Computed values

Within PBEsol, the (100) surface of La2Mn2O3Se2 [I4/mmm] (8.1 Å film) (remark: not the ground state) is found to have an average nearest-neighbour interatomic distance of 2.228 Å, a z_max − z_min of the slab's atomic positions of 6.321 Å and a shortest nearest-neighbor distance of 1.835 Å.